Calculated properties

| Compound | Symmetry | System | Functional | Result |
|---|---|---|---|---|
| MnCrB7C | Pm, monoclinic | - | r2SCAN | mean density of states in a window of roughly ±0.2 eV centred on EF 0.258 states/eV per atom; spin polarization around the Fermi energy 3.04 %; largest on-site spin moment 0.724 μB |
| WGeSi | I4mm, tetragonal | under uniaxial strain of -2.4% in the [110] direction | PBE | mean density of states in a window of roughly ±0.2 eV centred on EF 0.195 states/eV per atom; mean Fermi speed 4.739 10⁵ m/s; strain energy per atom 11.23 meV atom⁻¹; stress along the uniaxial loading direction (positive for tension) -10.39 GPa |